Calculated properties

formula & functional & remark & result \\
\hline
cyclo[C(CHCH)CHCHCHCHCH]* + O* → cyclo[C(CCH)CHCHCHCHCH]* + OH* on Mo(110) & harmonic transition-state theory on r²SCAN+rVV10//rev-vdW-DF2 & the same calculation in rev-vdW-DF2 missed its lab check on barriers & log10(k$_{f}$/s⁻¹) at 200 °C, per site at unit coverages -6.6; log10(k$_{f}$/s⁻¹) at 300 °C, per site at unit coverages -3.1; log10(k$_{f}$/s⁻¹) at 400 °C, per site at unit coverages -0.7; 300 °C reverse rate constant per site at unit coverages, log10(k/s⁻¹) 0.2 \\
Al(CH$_{3}$)ClF_ad → Al(CH$_{3}$)Cl_ad + F_ad on Al-terminated γ-TiAl (110) & harmonic transition-state theory on RPBE//rev-vdW-DF2 & - & log10(k$_{1}$/s⁻¹), forward step, T = 200 °C 7.5; log10(k$_{1}$/s⁻¹), forward step, T = 300 °C 8.5; log10(k$_{1}$/s⁻¹), forward step, T = 400 °C 9.2; 300 °C reverse rate constant per site at unit coverages, log10(k/s⁻¹) 11.6; log10 of the probability of reaction per surface impingement from the gas at 300 °C -0.2 \\